[r2SCAN] Nd3Cu4Ge4 in #71: interband ε2 (3 eV) = 18, interband ε2 (5 eV) = 9.3
[r2SCAN+U] Ac3Al2MoO9 in #164: field gradient Vzz (Al) = 0.093 ×10²¹ V/m², field gradient's asymmetry (Al) = 0.02, quadrupole coupling size (Al) = 0.331 MHz, highest NQR line (Al) = 0.099 MHz, field gradient Vzz (Mo) = -1.28 ×10²¹ V/m², field gradient's asymmetry (Mo) = 0.05
[r2SCAN+rVV10] C14H19N3O3 in #4: nearest neighbours (H–N) = 1.02 Å, nearest neighbours (C–H) = 1.08 Å, nearest neighbours (C–O) = 1.24 Å, nearest neighbours (C–C) = 1.39 Å
[r2SCAN] Y3CBiN in #164: nearest neighbours (Y–C) = 2.38 Å, nearest neighbours (Y–N) = 2.41 Å, nearest neighbours (Y–Bi) = 3.26 Å
[r2SCAN] ZrCu2Ga2 in #139: resistivity times mean free path along worst axis = 13.7 ×10⁻¹⁶ Ω m²
[r2SCAN+rVV10] C10H7Cu3I2N2S in #12: electron mass (along [10−1]) = 1.9 m_e, electron mass (at 2° from [101]) = 8.8 m_e, electron mass (along b) = 9.8 m_e
[r2SCAN] GeP4 in #14: unscreened plasma energy of free electrons = 2.04 eV, least unscreened plasma energy over polarisations = 1.58 eV, sunlight absorbed by an opaque piece = 52 %, daylight through a 10 nm film = 21 %, width of hyperbolic range = 0.00 eV, mean interband ε2 from 800 to 2500 nm = 18
[r2SCAN] Na14Ba14CaN6 in #225: mean Bader basin volume (Na) = 50.4 Å³, mean Bader basin volume (Ba) = 42.7 Å³, mean Bader basin volume (Ca) = 11.6 Å³, mean Bader basin volume (N) = 20.8 Å³